1. gas-phase reaction Hf(OMe)4 + HF → HfF(OMe)3 + MeOH: transition-state theory on PBE0-D3(BJ) (remark: not checked against measurements; the reactants first form a complex; the barrier from the reactants' complex may be much higher) log10 of the rate per molecule in s⁻¹ under 100 Pa of the co-reactant (400 °C) 6.5
2. gas-phase reaction GaMe2Cl + HF → GaMeFCl + CH4: transition-state theory on r²SCAN-D4//PBE0-D3(BJ) (remark: not checked against measurements; the barrier from the reactants' complex may be much higher) log10 of the rate per molecule in s⁻¹ under 100 Pa of the co-reactant (200 °C) 1.0, log10 of the rate per molecule in s⁻¹ under 100 Pa of the co-reactant (300 °C) 1.4, log10 of the rate per molecule in s⁻¹ under 100 Pa of the co-reactant (400 °C) 1.6